DFT results

According to r2SCAN (Freysoldt), a 4-coordinated vacancy neighboring one dopant atom in Y-doped polar HfO2 for Δμ(O) = −4.5 eV (remark: Fermi level 2 eV below the conduction edge) has a formation energy (E_form) of 2.11 eV.